First-principles data

Formula; Case; Functional; Remark; Result
In-Ga-Zn oxide (amorphous, 1:3:2 metal atomic ratio); O atom (bonded to 3 In and 1 Zn at 2.02 to 2.23 Å), defect-free, quenched sample 2; r2SCAN with semicore states; "such values missed their lab check; a learned potential made the glass"; ¹⁷O quadrupolar coupling constant C_Q -2.16 MHz
β-SiC; H substituting for C, charge +1, H relaxed off the site, like an interstitial beside a vacancy, no free-carrier scattering, 1e20 defects/cm³, 300 K, relaxation-time approximation; PBEsol (partly with r2SCAN force constants) + T-matrix and Boltzmann transport; "the same calculation in r2SCAN missed its lab check on dopants that give free carriers; the defect's scattering is probably a little low; may not be converged in the phonon mesh; from a small supercell, whose images affect the defect strongly"; "50% accumulation frequency of the lattice thermal conductivity 2.0 THz; phonon mean free path ℓ at which the normalised accumulated κ is 50% 1500 nm"
reduced-density amorphous InGaZnO₄ (ρ = 5.53 g cm⁻³); Ga atom (bonded to 4 O at 1.82 to 1.85 Å), defect-free, quenched sample 7; r²SCAN; "such values missed their lab check; a learned potential made the glass"; "⁷¹Ga quadrupolar coupling constant C_Q -7.1 MHz; EFG asymmetry parameter η 0.23"
In-Ga-Zn oxide (amorphous, 3:1:2 metal atomic ratio); "In atom (bonded to 5 O; 3.85 Å from the defect) at interstitial H (charge -1; as H on metal; nearest metals Zn at 1.7 Å, In at 1.9 Å, In at 2.8 Å, Zn at 3.0 Å and Zn at 3.2 Å)"; LAK on r2SCAN geometries; "such values missed their lab check, which had only other elements; a learned potential made the glass; usually not the lowest form at this charge; includes a lasting rearrangement of the glass"; indium-115 quadrupolar coupling C_Q 134 MHz